Simulation summary

Compound, Space group, Case, Method, Result
trigonal Co8Mo2NbTa, P3m1, -, GGA-PBEsol, density of states within about 0.4 eV of the Fermi level 1.477 states/eV per atom; spin polarisation near the Fermi level -3.46 %; largest spin moment on one atom 0.241 μB
CrWMoO9, P2/m, -, RPBE, density of states within about 0.4 eV of the Fermi level 0.228 states/eV per atom
Co2Ni3Si10, Immm, -2% biaxial strain in the (001) plane, r2SCAN meta-GGA, density of states within about 0.4 eV of the Fermi level 0.144 states/eV per atom
TiN (titanium(III) nitride), -, -, r2SCAN+rVV10, density of states within about 0.4 eV of the Fermi level 0.400 states/eV per atom